DFT results

Task: estimate the GGA-PBEsol result for La2Ag3CuAl4 (P-4m2).
Answer: ΔE_f -0.4 eV/atom

Q: What does r2SCAN+D3(BJ)-ATM give for substitutional scandium on the barium site (6-fold site) in palmierite-type Ba3P2O8 (x_Sc = 16.7%) (remark: doubtful: the cells may differ in a second way, such as a distortion that only some of them made, so their differences needn't come from the stated change)?
A: The maximum local spin moment is 0.664 μ_B.

Task: estimate the GGA-PBEsol result for a CoIn2(101) slab (I4/mcm) (6.3 Å thick film).
Answer: mean NN distance 2.570 Å, film thickness measured between the outermost atomic centers 4.665 Å and minimum atomic pair distance r_min 2.512 Å

Q: What does BEEF-vdW give for Rb2PdF6 (Fm-3m)?
A: The calculated E_gap is 2.5 eV.